Q: What does rVV10 give for ordered In0.25Al0.75S (P6_3mc)?
A: The frequency of the lowest Γ-point optical mode (negative values denote imaginary frequencies) is 15.24 cm-1.

Q: What does r²SCAN+SOC give for CuIr2Ba (R3m) (-1.2% biaxial strain in the (0001) plane)?
A: The atomic volume is 22.3 Å^3/atom.